Computed values

[transition-state theory on optB88-vdW//r2SCAN+rVV10] amorphous SiO2 with 4.1 OH per 100 Å² of surface, reaction [CH3O3S]* + MoO2Cl2 → Cl* + [CH3O3S]MoO2Cl at a full inhibitor layer of methanesulfonic acid (bound by MeSO3H + OH* → CH3SO3* + H2O; 3.4 per nm²), 1.45 nm² cell, gas at 10 Pa (remark: not checked against measurements; an unconfirmed saddle; one patch of a glass that a learned potential made; the slab has a lower form; with estimated vibrations): Arrhenius activation energy Ea with the adsorbed state as initial state, T = 400 °C = 1.61 eV, log10 of the rate constant from the adsorbed state in s⁻¹ at 400 °C = 0.3, log10 of the back-reaction rate constant in s⁻¹ at 400 °C = 5.6, lg of the reactive collision probability at the surface at 400 °C = -12.0
[transition-state theory on rev-vdW-DF2//r2SCAN+rVV10] clean Cu(111) surface, reaction Ru(EtCp)2 → C14H17Ru* + H* (by C-H scission; Ru(EtCp)2 = bis(ethylcyclopentadienyl)ruthenium) at a full inhibitor layer of aniline (bound by aniline → C6H6N* + ½ H2; 5.4 per nm²), less one molecule per cell,, 1.48 nm² cell, gas at 10 Pa (remark: not checked against measurements; with estimated vibrations): Arrhenius activation energy Ea with the adsorbed state as initial state, T = 250 °C = 2.27 eV, log10 of the rate constant from the adsorbed state in s⁻¹ at 250 °C = -8.0, log10 of the back-reaction rate constant in s⁻¹ at 250 °C = 10.0, lg of the reactive collision probability at the surface at 250 °C = -21.4
[transition-state theory on ωB97M-V//r2SCAN+rVV10] a-Si3N4 surface bearing 4.3 NH2 groups and 4.3 NH groups per nm², reaction N-H* + Hf(NMe2)4 → N-Hf(NMe2)3* + HNMe2 (Hf(NMe2)4 = tetrakis(dimethylamido)hafnium) at a full inhibitor layer of 2,2,6,6-tetramethyl-3,5-heptanedione (enol) (bound by Hthd + NH2* → C11H19O2* + NH3; 1.7 per nm²), less one molecule per cell,, 1.16 nm² cell, gas at 10 Pa (remark: not checked against measurements; its edge-sharing tetrahedra may be unusually reactive; one patch of a glass that a learned potential made; the reference layer relaxed to a lower form; the slab has a lower form; with estimated vibrations): Arrhenius activation energy Ea with the adsorbed state as initial state, T = 250 °C = 0.98 eV, log10 of the rate constant from the adsorbed state in s⁻¹ at 250 °C = -2.1, log10 of the back-reaction rate constant in s⁻¹ at 250 °C = 2.3, lg of the reactive collision probability at the surface at 250 °C = -10.9
[transition-state theory on rev-vdW-DF2//r2SCAN+rVV10] clean W(110) surface, reaction Si(OH)(OtBu)3 → Si(OH)(OtBu)2* + OtBu* (Si(OH)(OtBu)3 = tris(tert-butoxy)(hydroxy)silane), 1.13 nm² cell, gas at 10 Pa (remark: this method missed its lab check on sticking probabilities; crowded by its periodic images; the adsorbed molecule has a nearly broken bond; with estimated vibrations): Arrhenius activation energy Ea with the adsorbed state as initial state, T = 250 °C = 0.07 eV, log10 of the rate constant from the adsorbed state in s⁻¹ at 250 °C = 12.1
[transition-state theory on optB88-vdW//r2SCAN+rVV10] amorphous Al2O3 with 7.2 OH per 100 Å² of surface, reaction OH* + imidazole → N2C3H3* + H2O, 1.11 nm² cell, gas at 10 Pa (remark: r2SCAN+rVV10 missed its lab check on sticking probabilities; one patch of a glass that a learned potential made; other bonds change too; the slab has a lower form): Arrhenius activation energy Ea with the adsorbed state as initial state, T = 250 °C = 1.46 eV, log10 of the rate constant from the adsorbed state in s⁻¹ at 250 °C = -2.3, log10 of the back-reaction rate constant in s⁻¹ at 250 °C = 12.6, lg of the reactive collision probability at the surface at 250 °C = -10.0
[transition-state theory on optB88-vdW//r2SCAN+rVV10] bare TiN(100), reaction MoCl5 → MoCl5* (between the inhibitors) at a full inhibitor layer of benzotriazole (bound by benzotriazole → C6H4N3* + ½ H2; 5.0 per nm²), less one molecule per cell,, 1.78 nm² cell, gas at 10 Pa (remark: not checked against measurements; from a constrained structure, not a true saddle; its electronic state is in doubt; the adsorbed precursor is ionized, so this holds only at about one per cell; the top may be a constrained point on the way into the layer; with estimated vibrations): Arrhenius activation energy Ea with the adsorbed state as initial state, T = 400 °C = 1.56 eV, log10 of the rate constant from the adsorbed state in s⁻¹ at 400 °C = 0.5, log₁₀ of the forward reaction rate per surface site (s⁻¹) at 400 °C, back reaction ignored = -4.9
[transition-state theory on optB88-vdW//r2SCAN+rVV10] bare Ru(0001), reaction [C2H2N3]H* + Hf(NMe2)4 → [C2H2N3]Hf(NMe2)3* + HNMe2 (Hf(NMe2)4 = tetrakis(dimethylamido)hafnium) at a full inhibitor layer of 1,2,4-triazole (bound by triazole → C2H3N3*; 3.8 per nm²), less one molecule per cell,, 1.57 nm² cell, gas at 10 Pa (remark: not checked against measurements; from a constrained structure, not a true saddle; the top may be a constrained point on the way into the layer; with estimated vibrations): Arrhenius activation energy Ea with the adsorbed state as initial state, T = 250 °C = 0.11 eV, log10 of the rate constant from the adsorbed state in s⁻¹ at 250 °C = 7.9, log10 of the back-reaction rate constant in s⁻¹ at 250 °C = 7.3, lg of the reactive collision probability at the surface at 250 °C = -1.2
[transition-state theory on optB88-vdW//r2SCAN+rVV10] bare Mo(110), reaction MoCl5 → MoCl4* + Cl* at a full inhibitor layer of phenol (bound by phenol → C6H5O* + ½ H2; 2.6 per nm²), 1.54 nm² cell, gas at 10 Pa (remark: not checked against measurements; each molecule is taken to wait as the bound ion; the adsorbed precursor is ionized, so this holds only at about one per cell; with estimated vibrations): Arrhenius activation energy Ea with the adsorbed state as initial state, T = 400 °C = 0.78 eV, log10 of the rate constant from the adsorbed state in s⁻¹ at 400 °C = 6.2, log₁₀ of the forward reaction rate per surface site (s⁻¹) at 400 °C, back reaction ignored = 3.0